{"formula": "GaAl5P6", "sg": "P3m1", "xc": "optB86b-vdW", "calculated bandgap energy [eV]": 1.53}
{"formula": "WSnS₄", "sg": "P6̄m2", "xc": "r²SCAN", "calculated bandgap energy [eV]": 0.17}
{"formula": "Hf2Ta2CN3", "sg": "Pmmm", "xc": "r²SCAN", "calculated bandgap energy [eV]": 0.00}
{"formula": "TiCuAl", "sg": "P4/nmm", "case": "using the VCuAl cell parameters", "xc": "HISS", "calculated bandgap energy [eV]": 0.00}